GeSi2O6 [C2], +3.6% biaxial strain in the (010) plane by PET-OMAD-S (machine-learned potential) => energy relative to the unstrained cell 10.11 meV/atom, mean in-plane stress, positive in tension 3.281 GPa
orthorhombic Hf4Ta3 [Imm2, no. 44], at 12 GPa by LDA => volume 17.9 Å³/atom
orthorhombic Ag4In [Ccce, no. 68] by MACE-MPA-0 (machine-learned potential) => volume 21.3 Å³/atom
rhombohedral Sc4Te2Se [R-3m, no. 166], -3% biaxial strain in the (0001) plane by PET-OMAD-S (machine-learned potential) => volume 22.7 Å³/atom